Task: estimate the transition-state theory on rev-vdW-DF2//r2SCAN+rVV10 (no better than guessing on published processes) result for the initial uptake of bis(ethylcyclopentadienyl)ruthenium with no inhibitor on TiN(111), with a full layer of O in the places of the next N, and H on one O in three versus methylated amorphous SiO2 (a model of SiOCH), with 2.8 Si-CH3 and 1.4 OH per nm² (precursor at 10 Pa) (remark: this method missed its lab check on sticking probabilities; first steps on ideal surfaces, not a film's selectivity; one patch of a glass that a learned potential made; the limits are for a further step that takes 1 s or no time; the slab may have a lower form; this approach missed its lab check on selectivity; uptake on SiOCH may be too high; uptake on oxidised TiN is rough).
Answer: lower limit of log10 of the uptake rate on oxidised TiN over that on SiOCH (150 °C) 1.0 and upper limit of log10 of the uptake rate on oxidised TiN over that on SiOCH (150 °C) 4